Compound  Case  Functional  Remark  E$_{B}$(Cl 2p3/2) − E$_{B}$(Cl 2p3/2, Cl bonded to Hf in HfCl$_{4}$ gas) [eV]
bare (001) surface of monoclinic HfO$_{2}$  Cl atom (bonded to Hf, and to 2 Hf of the surface) of intact adsorbed HfCl4, coverage 0.95 per nm²  PBEsol ΔSCF on r2SCAN+rVV10 geometries  not checked against measurements; the surface is metastable, as it has a lower form; partly dissociated, with a bond stretched by over 18%; a bond of the surface opens  -1.14